DFT results

| crystal | symmetry | case | method | remark | result | lab value |
|---|---|---|---|---|---|---|
| bct tin | I4/mmm | - | PET-MAD-S 1.6 (machine-learned potential) | - | shear modulus (Hill average) 6.68 GPa; Young's modulus (Hill average) 19.14 GPa; elastic constant C11 52.89 GPa; elastic constant C12 37.86 GPa; elastic constant C13 47.52 GPa; elastic constant C33 76.91 GPa | Sn (tetragonal, I41/amd): Young's modulus = 49.9 GPa; Sn (β, I41/amd): shear modulus = 18 GPa |
| CrNbN2 (chromium niobium nitride) | P4/mmm | - | r²SCAN | - | magnetic moment 0.67 μB per atom | - |
| In8Te2Se5S | - | free-standing 2D crystal, +1.5% in-plane uniaxial strain perpendicular to the shortest lattice vector | PBE+D3(BJ) | - | hole mass (harmonic mean over directions) 0.273 m_e | - |
| Cd8SSeTe6 | Pmm2 | - | GGA-PBE | - | lattice constant a 4.570 Å; lattice constant b 18.30 Å; lattice constant c 6.436 Å; density 5.478 g/cm³; mean distance to the nearest neighbour 2.743 Å; shortest distance from Se to its first shell of neighbours 2.697 Å | - |
| Cr3Mn3Ge2 (chromium manganese germanide) | P-6m2 | - | GGA-PBE | - | magnetic moment 0.50 μB per atom | - |
| Sr2CaF6 (strontium calcium fluoride) | Immm | - | GGA-PBEsol | - | bulk modulus 77 GPa | - |
| intermetallic YZrTaV | Pmm2 | - | GGA-PBEsol | - | density 8.496 g/cm³; mean distance to the nearest neighbour 2.864 Å; lattice constant a 3.447 Å; lattice constant b 4.547 Å; lattice constant c 5.138 Å; mean distance from the Y site to its 14 nearest neighbours 3.204 Å | - |
| Mg2Pb2Se3Te | P3m1 | - | r²SCAN | - | hole mass (harmonic mean over directions) 1.043 m_e | - |
| strontium peroxide | I4/mmm | using the BaO2 cell parameters | GGA-PBEsol | - | mean distance to the nearest neighbour 1.874 Å; mean distance from the Sr site to its 10 nearest neighbours 2.742 Å | - |
| ZrTi2GeO8 | P2 | - | GGA-PBE | - | shortest distance from Zr to its first shell of neighbours 2.050 Å; longest distance from Zr to its first shell of neighbours 2.135 Å | - |
| MgZnO2 (magnesium zinc oxide) | P3m1 | -3% [11-20] uniaxial strain | MACE-MPA-0 (machine-learned potential) | - | volume 12.1 Å³ per atom | - |
| β-quartz GeO2 | P6222 | - | PBEsol+D3 | doubtful: it includes the strain energy of another functional's geometry | formation energy -1.41 eV per atom | GeO2 (phase not stated): formation enthalpy = -128.1 kcal/mol, or -1.852 eV/atom (298 K, apparently amorphous form, combustion calorimetry) |
| hafnium diselenide | - | free-standing 2D crystal | DFT-LDA | - | ionization energy 5.58 eV | - |
| rock-salt magnesium sulfide | Fm-3m | +5.4% shear deformation between [001] and [110] | GW (G0W0@PBE) | - | calculated band gap 3.81 eV | - |
| intermetallic PtPdAuCd | P2/m | - | WC | - | density of states within about 0.2 eV of the Fermi level 0.489 states/eV per atom; mean Fermi velocity 5.876 10⁵ m/s | - |
| TiNb2CN2 | I4mm | - | vdW-DF-cx | doubtful: it includes the strain energy of another functional's geometry | formation energy -1.43 eV per atom | - |